Calculated properties

Heusler Rh2MnGe (Fm-3m) / rev-vdW-DF2 / volume 13.7 Å³ per atom